DFT results

According to r2SCAN+rVV10, monoclinic Ga₂TeSeS (Cc, #9) (evaluated at temperature T = 600 K) has a cubic anharmonic force as a percentage of the harmonic force at classical thermal displacements of 26, a Γ_4ph as a percentage of Γ_total for heat-carrying phonons of 35 and an off-diagonal contribution to lattice thermal conductivity in percent of 11.
According to DFT-r2SCAN, ThRu4P12 (Im-3) (at 600 K) has a phonon frequency at 50% of cumulative κ_lat (grain size 100 nm) of 147 cm^-1 and a phonon frequency at 90% of cumulative κ_lat (grain size 100 nm) of 267 cm^-1.